Calculated properties

[GGA-PBEsol] supported Sb cluster of 3 atoms on α-SiO2(101) (cristobalite) with 4.9 single SiOH/nm², without surface reaction (remark: the same calculation in r2SCAN+rVV10 missed its lab check; the flat form isn't level): energy of the heaped or upright form less the flat-lying form = 0.06 eV
[RPBE] Mo_4 on O-terminated TiN(111), O filling every site of the next N layer, without surface reaction (remark: the same calculation in r2SCAN+rVV10 missed its lab check; an idealized termination): energy of the heaped or upright form less the flat-lying form = 0.32 eV
[GGA-PBEsol] Cu_2 cluster on monolayer MoS2, without surface reaction (remark: the same calculation in r2SCAN+rVV10 missed its lab check): energy of the heaped or upright form less the flat-lying form = 0.08 eV